| Formula | Space group | System | Method | Remark | Result |
|---|---|---|---|---|---|
| Ni₂Al₃ | P3̄m1, No. 164 | V_Ni–P complex, P coordination: 8 Al + 3 Ni | PBEsol on rescaled r²SCAN geometries | not checked against measurements | binding energy of interstitial P to the vacancy (positive if they attract, without zero-point energy) 0.81 eV; binding energy of interstitial P to the vacancy (positive if they attract, with zero-point energy from r2SCAN) 0.82 eV |
| Ru₂Al₃ | I4/mmm, No. 139 | V_Ru–P complex, 4 Ru and 5 Al neighbouring P, after migration of one Al from its own sublattice to that of Ru | r²SCAN | not checked against measurements | binding energy of interstitial P to the vacancy (positive if they attract, without zero-point energy) 4.40 eV; binding energy of interstitial P to the vacancy (positive if they attract, with zero-point energy) 4.42 eV |
| Ta | Im3̄m, No. 229 | P–vacancy complex, phosphorus with 14 Ta in its first coordination shell | PBEsol on rescaled r²SCAN geometries | not checked against measurements | binding energy of interstitial P to the vacancy (positive if they attract, without zero-point energy) 4.21 eV; binding energy of interstitial P to the vacancy (positive if they attract, with zero-point energy from r2SCAN) 4.27 eV |
| Mo3Si | Pm-3n | P trapped at a vacancy of Mo, P next to 6 Mo and 3 Si | PBEsol on rescaled r²SCAN geometries | not checked against measurements | binding energy of interstitial P to the vacancy (positive if they attract, without zero-point energy) 6.48 eV; binding energy of interstitial P to the vacancy (positive if they attract, with zero-point energy from r2SCAN) 6.50 eV |